| compound | symmetry | case | functional | remark | ideal shear strength (first peak of the true stress) [GPa] |
|---|---|---|---|---|---|
| GaAs | F-43m | under (111)[-1-12] shear, all other stress components relaxed | PBEsol | the same calculation in r2SCAN missed its lab check | 8.85 |